Within r2SCAN+rVV10, Au2Ir2Te5 (space group P21/m) is found to have an energy of formation of -0.22 eV per atom.